DFT results

Calculations on scission of surface-bound Rh(CH3)(CO)2 into surface-bound Rh(CO)2 and CH3 on Rh(211) with harmonic transition-state theory on RPBE//rev-vdW-DF2 yield a decadic logarithm of the forward rate coefficient in s⁻¹ at 200 °C of 12.7, a decadic logarithm of the forward rate coefficient in s⁻¹ at 300 °C of 12.7, a decadic logarithm of the forward rate coefficient in s⁻¹ at 400 °C of 12.8 and a log10(k_rev/s⁻¹) at 300 °C, per site at unit coverages of 9.2.